Simulation summary

According to HSE06 on r2SCAN geometries, an In atom (bonded to 6 O; 2.55 Å from the defect) at an O vacancy (charge +2; the missing O was bonded to 3 In and 1 Zn; nearest metals In at 1.8 Å, Zn at 2.2 Å, In at 2.4 Å, In at 2.6 Å and Zn at 3.3 Å) in InGaZnO4 quenched into the amorphous state at 270 K ps⁻¹ (remark: such values missed their lab check, which had only other elements; a learned potential made the glass; includes a lasting rearrangement of the glass) has a quadrupole coupling C_Q of ¹¹⁵In of -329 MHz.